First-principles data

Q: What does TASK give for an As vacancy near the interface of Al2O3 on cation-terminated In0.5Ga0.5As(001) (4.8 Å into the In0.5Ga0.5As from interface 2, the lower cation-terminated (001) face of In0.5Ga0.5As against Al2O3, at a site bonded to 2 Ga + 2 In) (remark: one site in one model; one charge is only metastable; includes a wider rearrangement of the stack; the same calculation in HSE06 missed its lab check)?
A: The -1/-2 CTL relative to the In$_{0.5}$Ga$_{0.5}$As VBM is 1.29 eV.